Simulation summary

Task: estimate the ωB97X-D3(BJ) result for gaseous WCpH2⁺ (triplet, cation of: (cyclopentadienyl)dihydridotungsten).
Answer: Hirshfeld Nα − Nβ for each terminal H on the central W 0.01